[PBEsol] TiHf3SSe7, sheet, +2% in-plane biaxial strain: E_vac − E_VBM = 5.60 eV
[r2SCAN] Pb2Cd3SiCl18, sheet: E_vac − E_VBM = 8.05 eV
[PBEsol] Sb2STe2, sheet, -0.75% biaxial strain in its plane (remark: doubtful): E_vac − E_VBM = 4.82 eV
[BLYP] BiSbS3, sheet, +1.6% in-plane biaxial strain: E_vac − E_VBM = 6.01 eV
[r2SCAN] CoC2N2S2, sheet, +6% in-plane uniaxial strain perpendicular to the shortest lattice vector (remark: doubtful): E_vac − E_VBM = 6.12 eV
[LDA] ScBi3Se3Te3, sheet (remark: doubtful): E_vac − E_VBM = 6.09 eV
[PBE] BiSnSbTe4, sheet, ε_yy = +3%, other strain components zero, y in-plane and ⊥ shortest lattice vector: E_vac − E_VBM = 5.13 eV
[PBEsol] SnHf3S8, sheet, keeping the SnPt3S8 lattice: E_vac − E_VBM = 6.31 eV